W2Mo2GeSi7 in P4mm, -1.2% biaxial strain in the (001) plane / r²SCAN / D(E) averaged from about 0.4 eV below to about 0.4 eV above E_F 0.103 states/eV per atom / strain energy per atom 6.419 meV per atom / average in-plane stress (tensile positive) -6.298 GPa
W6AlSiC4 in P-6m2, +2% uniaxial strain along [1-100] / PBE / D(E) averaged from about 0.4 eV below to about 0.4 eV above E_F 0.594 states/eV per atom
InB5P6 in Amm2 / LDA / D(E) averaged from about 0.4 eV below to about 0.4 eV above E_F 0.096 states/eV per atom
CoCu in P63/mmc / PBE / D(E) averaged from about 0.4 eV below to about 0.4 eV above E_F 0.974 states/eV per atom / spin polarization ratio near the Fermi energy -63.19 % / maximum local spin moment 1.595 Bohr magnetons
pentatantalum trisilicide in P6_3/mcm, on the lattice of V5Si3 / PBEsol / D(E) averaged from about 0.4 eV below to about 0.4 eV above E_F 0.536 states/eV per atom
C14 TaCo2 in P6_3/mmc, spins alternating (11-20) planes / PBE / D(E) averaged from about 0.4 eV below to about 0.4 eV above E_F 1.464 states/eV per atom / maximum local spin moment 0.001 Bohr magnetons / total energy with respect to the ferromagnetically initialised solution 0.02 meV per Co atom
Nb3Te4 in P63/m, -3% uniaxial strain along [1-100] / r²SCAN / D(E) averaged from about 0.4 eV below to about 0.4 eV above E_F 0.385 states/eV per atom / strain energy per atom 5.452 meV per atom / uniaxial stress (tension positive) -2.099 GPa
titanium tantalum niobium carbide (Ti2Ta3Nb3C4) in P3m1, -0.5% uniaxial strain along [0001] / r²SCAN / D(E) averaged from about 0.4 eV below to about 0.4 eV above E_F 0.506 states/eV per atom / strain energy per atom 0.410 meV per atom / uniaxial stress (tension positive) -2.055 GPa
Al6C3O2 in R-3m, on the lattice of Al6C3N2 / PBE / D(E) averaged from about 0.4 eV below to about 0.4 eV above E_F 0.217 states/eV per atom
Au10CdSn intermetallic in C2, +1.5% biaxial strain in the (001) plane / PBE / D(E) averaged from about 0.4 eV below to about 0.4 eV above E_F 0.289 states/eV per atom / strain energy per atom 3.162 meV per atom / average in-plane stress (tensile positive) 1.970 GPa
Ta2Mo2Ge3Si5 in Amm2 / PBEsol / D(E) averaged from about 0.4 eV below to about 0.4 eV above E_F 0.286 states/eV per atom
barium tantalum titanium oxide (Ba3TaTi2O9) in P4/mmm, -1% biaxial strain in the (001) plane / PBEsol / D(E) averaged from about 0.4 eV below to about 0.4 eV above E_F 0.181 states/eV per atom / strain energy per atom 3.416 meV per atom / average in-plane stress (tensile positive) -4.015 GPa
C36 NbCo2 in P63/mmc, +0.8% uniaxial strain along [1-100] / r²SCAN / D(E) averaged from about 0.4 eV below to about 0.4 eV above E_F 1.425 states/eV per atom / strain energy per atom 0.733 meV per atom / uniaxial stress (tension positive) 2.566 GPa
tantalum niobium nitride (Ta2NbN3) in P-62m, +3% uniaxial strain along [0001], other dimensions held / PBE / D(E) averaged from about 0.4 eV below to about 0.4 eV above E_F 0.116 states/eV per atom
scandium cobalt germanide (Sc4Co7Ge6) in Im-3m, +1.6% uniaxial strain along [111] / LDA / D(E) averaged from about 0.4 eV below to about 0.4 eV above E_F 0.597 states/eV per atom / strain energy per atom 2.901 meV per atom / uniaxial stress (tension positive) 4.321 GPa
tungsten titanium carbide (WTiC2) in P3m1 / MS2 / D(E) averaged from about 0.4 eV below to about 0.4 eV above E_F 0.500 states/eV per atom
WMoN2 in P3m1 / SCAN / D(E) averaged from about 0.4 eV below to about 0.4 eV above E_F 0.438 states/eV per atom
Pt2SSe3 in P-3m1, P-3m1 order with 25% unlike pairs / PBE / D(E) averaged from about 0.4 eV below to about 0.4 eV above E_F 0.232 states/eV per atom
zirconium titanium niobium nitride (ZrTiNb4N6) in C2, at 9 GPa / LDA / D(E) averaged from about 0.4 eV below to about 0.4 eV above E_F 0.372 states/eV per atom
NbSiC2 in Pm, +3.6% biaxial strain in the (001) plane / r²SCAN (remark: doubtful: the average over energy may be far from the value at the Fermi level itself, and can even change the other way) / D(E) averaged from about 0.4 eV below to about 0.4 eV above E_F 0.300 states/eV per atom
magnesium cobalt silicide (MgCo6Si6) in P6/mmm / PBEsol / D(E) averaged from about 0.4 eV below to about 0.4 eV above E_F 0.470 states/eV per atom
W2MoReS8 in Pmm2, +1.5% uniaxial strain along [100] / optB86b-vdW / D(E) averaged from about 0.4 eV below to about 0.4 eV above E_F 0.243 states/eV per atom
strontium titanium ruthenium oxide (Sr2TiRuO6) in I4/m / WC / D(E) averaged from about 0.4 eV below to about 0.4 eV above E_F 0.500 states/eV per atom / maximum local spin moment 0.005 Bohr magnetons
AlB5P6 in Amm2, at 0.5 GPa / vdW-DF-C09 / D(E) averaged from about 0.4 eV below to about 0.4 eV above E_F 0.069 states/eV per atom